Calculated properties

Zn3MgSe4 in P-43m, #215, vanadium substituting for zinc, chemically ordered alloy, elemental reservoirs (Δμi = 0 for all species) / HSE06 (remark: a hybrid suits this metal reservoir poorly; not checked against measurements) / formation energy with Fermi level in mid gap -0.11 eV / most stable charge with Fermi level in mid gap 1 e / formation energy with Fermi level at valence band top (charge +1) -1.43 eV / formation energy with Fermi level at valence band top (charge 0) -0.01 eV
CdMg3Te4 in P-43m, #215, erbium substituting for magnesium (ErMg), chemically ordered alloy, elemental reservoirs (Δμi = 0 for all species) / rev-vdW-DF2 with HSE06 band edges (remark: the guest's 4f shell is frozen; not checked against measurements) / formation energy with Fermi level in mid gap -0.28 eV / most stable charge with Fermi level in mid gap 1 e
Ge4Se3S in P-1, Co on Ge's site, an ordered alloy, on the 2i site with 1 S + 2 Se neighbours at a mean 2.53 Å, with the pure elements as reservoirs / r²SCAN+rVV10 with HSE06 band edges (remark: not checked against measurements) / formation energy with Fermi level in mid gap 0.54 eV / most stable charge with Fermi level in mid gap -1 e
luzonite Ga3AlAs4 in P-43m, interstitial B, an ordered alloy, with the pure elements as reservoirs / HSE06 (remark: a lower state may be missing; not checked against measurements) / formation energy with Fermi level in mid gap 4.04 eV / most stable charge with Fermi level in mid gap 1 e / formation energy with Fermi level at valence band top (charge +1) 3.20 eV / formation energy with Fermi level at valence band top (charge -1) 5.57 eV
tetragonal perovskite barium titanium oxide, bismuth substituting for barium (BiBa), chemical potentials referenced to the elemental phases / r²SCAN with HSE06 band edges (remark: the perfect host is probably unstable at 0 K; not checked against measurements) / formation energy with Fermi level in mid gap 3.85 eV / most stable charge with Fermi level in mid gap 1 e
silicon carbodiimide nitride (Si2CN4) in Aea2, #41, interstitial iron (Fe(i)), chemical potentials referenced to the elemental phases / r²SCAN with HSE06 band edges (remark: a lower state may be missing; not checked against measurements) / formation energy with Fermi level in mid gap 2.73 eV / most stable charge with Fermi level in mid gap 1 e
ZrSiO4 in I41/amd, Sn on Si's site, with the pure elements as reservoirs / HSE06 (remark: not checked against measurements) / formation energy with Fermi level in mid gap 6.17 eV / most stable charge with Fermi level in mid gap 0.00 e / formation energy with Fermi level at valence band top (charge 0) 6.17 eV / formation energy with Fermi level at valence band top (charge -2) 16.78 eV